At the DFT-PBE level, RhIrAl2 in P4/mmm shows an elastic Debye temperature θ_D of 418.7 K.

At the DFT-PBEsol level, ordered TiGa0.75Al0.25 in Pmmm shows a calculated energy band gap of 0.0 eV.

At the SevenNet-l3i5 (machine-learned potential) level, Sr2TiNbO6 in P4/mmm shows a C44 of 67.26 GPa.

According to DFT-PBEsol, Pb3ZrTi2O9 in Pmm2 (+1% (100) biaxial strain) has an energy relative to the unstrained structure of 1.178 meV per atom and a half-trace of the in-plane stress tensor (compression negative) of 1.663 GPa.